Simulation summary

Task: estimate the DFT (r2SCAN) result for MgCoIn (P4_2/mmc, no. 131).
Answer: formation energy from the elements 0.01 eV per atom

Task: estimate the DFT (r2SCAN) result for MnGeO4 (P2/c, no. 13).
Answer: density ρ 5.81 g/cm3, ΔE vs. competing phases 35 meV atom⁻¹ and cohesive energy of the solid 4.96 eV per atom

Task: estimate the DFT (r2SCAN) result for Sr3FeVReO9 (P3m1).
Answer: density ρ 6.50 g/cm3, ΔE vs. competing phases 38 meV atom⁻¹, cohesive energy of the solid 5.81 eV per atom and DOS(EF) 0.14 per eV per atom

Q: What does DFT (r2SCAN) give for the (010) surface of GeSi2O6 (P212121)?
A: The surface energy is 0.86 J/m2.

Task: estimate the PBE0 result for Cs2BeTiO4 (F-43m, no. 216).
Answer: formation energy from the elements -2.52 eV per atom

Q: What does r2SCAN+rVV10 give for CsGeH3(001) (P2_1/m, no. 11)?
A: The surface energy is 0.15 J/m2.

Q: What does DD-r2SCANH give for LiCaMgAlS4 (Pc, no. 7)?
A: The calculated energy band gap is 5.88 eV.

Q: What does DFT (r2SCAN) give for Ga4Si2As2TeSe3 (P3m1)?
A: The electronic dielectric permittivity εel (r2SCAN meta-GGA) is 8.53.

Q: What does Boltzmann equation in r2SCAN+U, with Al's mass set to 96 give for AlMoO3 (R3c, no. 161) (temperature: 300, mass of: Al, mass: 96.0) (remark: without scattering by spins)?
A: The directionally averaged κL at 300 K from the r2SCAN+U phonon BTE with one element's mass altered is 11.80 W/(m·K), the maximum directional κ_lat at T = 300 K from the phonon BTE with r²SCAN+U force constants and an artificial mass for one element is 12.91 W/(m·K), the κ_lat along the lowest-conductivity axis (T = 300 K, BTE, r²SCAN+U, mass of one atomic species changed) is 11.25 W/(m·K), the lattice thermal conductivity anisotropy ratio κ_max/κ_min at 300 K (BTE, r2SCAN+U, one element's mass changed) is 1.15, the mean lattice thermal conductivity κl at 300 K with all elements monoisotopic and one assigned a different mass (Boltzmann transport, r2SCAN with a Hubbard U) is 11.94 W/(m·K) and the κL along a at 300 K (r2SCAN+U BTE, one element's mass changed) is 11.25 W/(m·K).

Q: What does r2SCAN+rVV10 with the gap of HSE06, with independent particles give for Li3Mg2CdBi3 (Imm2, no. 44) (gap: HSE06, wavelength: 346, period: 100, width: 30, height: 150)?
A: The 346 nm refractive index (RI) of the film is 3.97 and the imaginary refractive index k of the film at 346 nm is 2.68.

Task: estimate the HSE06+D3 result for AuAlSiTe4 (I-4, no. 82).
Answer: formation energy from the elements -0.22 eV per atom

Q: What does DFT (r2SCAN) give for PbSn3As4 (Cmmm)?
A: The cell volume per atom is 24.4 A^3/atom.